Formula & Case & Theory & Remark & Smallest bond length r(P–N) at the defect centre [Å] & Smallest bond length r(F–Ga) at the defect centre [Å] \\
\hline
α-GaN & complex formed by a P-on-N substitution and a F interstitial, charge +3, C1 symmetry & HSE06 at r2SCAN's lattice & the structure may be metastable in r2SCAN & 1.708 & 1.923 \\